crystal & space group & functional & remark & result \\
\hline
orthorhombic Ba2SiO4 & Pnma, #62 & r2SCAN & - & energy offset between the first and second valence bands 0.00 eV \\
LaRuAl4Ge2 & P4/mmm & r2SCAN & metallic, and in good metals electrons carry most of the heat & bulk-to-shear modulus ratio 1.79; longitudinal sound velocity 5.61 km s⁻¹; shear sound velocity 3.18 km s⁻¹; average sound speed v_avg 3.53 km s⁻¹; Debye temperature T_D 395 K; lower limit of lattice thermal conductivity 0.94 W/m-K \\